DFT results

| formula | symmetry | functional | magnetic moment [μ_B/atom] |
|---|---|---|---|
| La₅Zn₂Si | I4/mcm, tetragonal | DFT (r2SCAN) | 0.00 |
| Y2Co3Ru3B4 | P2/m | DFT (r2SCAN) | 0.08 |